First-principles data

Q: What does LDA give for Li-Ta co-doped wurtzite GaN with 16.7% Li and 16.7% Ta on the cation sites (stress-free, Ga32Li8Ta8N48 SQS supercell, one configuration) (remark: not checked against measurements; the gap is narrow, which makes responses unsure)?
A: The longitudinal sound speed along c at open circuit is 5.31 km/s.

Task: estimate the r2SCAN+rVV10 result for Ca-Zr co-doped wurtzite GaN with 16.7% Ca and 16.7% Zr on the cation sites ((0001) film, +2% biaxial strain, one Ga32Ca8Zr8N48 SQS) (remark: not checked against measurements).
Answer: longitudinal sound speed along c at open circuit 6.42 km/s

Task: estimate the r²SCAN result for wurtzite ZnO:Ge with 2.08% cation-site substitution and 2.08% of cation sites vacant for charge compensation (stress-free, Zn46GeO48 SQS supercell, one configuration) (remark: not checked against measurements).
Answer: longitudinal sound speed along c at open circuit 6.31 km/s

Task: estimate the r2SCAN+rVV10 result for w-Zn0.67Mg0.33O with 4.17% Se on the anion sublattice (stress-free, Zn32Mg16O46Se2 SQS supercell, one configuration) (remark: not checked against measurements).
Answer: longitudinal sound speed along c at open circuit 6.65 km/s